r²SCAN+rVV10 run on SiO2(101) surface (α-cristobalite) bearing 4.9 OH/nm² as single silanols, reaction O-H* + VOCl3 → O-VCl3(OH)* (addition across a double bond), 1.63 nm² cell finished: H-O distance at the transition state (a bond that the reaction forms) = 1.46 Å, V-O distance at the transition state (a bond that the reaction forms) = 1.91 Å, O-H distance at the transition state (a bond that the reaction breaks) = 1.05 Å, lower bound on the transition state's imaginary frequency = 196 cm-1